Simulation summary

BaTaO2N (P31) was studied in HSE06 hybrid DFT, where its theoretical least direct gap equals 2.72 eV and its theoretical band gap with spin-orbit coupling equals 2.50 eV. When BaTaO2N (perovskite, Pm-3m) is measured, the optical gap is 1.9 eV (powder, 298 K, diffuse reflectance onset).